Simulation summary

HSE06 hybrid DFT run on InGa3N4 [I-42m], (100) surface, 9.3 Å film finished: mean distance to the closest neighbouring atom = 1.882 Å, film thickness measured between the outermost atomic centers = 8.523 Å, shortest interatomic contact = 1.211 Å
r2SCAN meta-GGA run on AuCu2 [I4/mmm], (110) slab, 6.5 Å slab finished: mean distance to the closest neighbouring atom = 2.530 Å, film thickness measured between the outermost atomic centers = 4.409 Å, shortest interatomic contact = 2.470 Å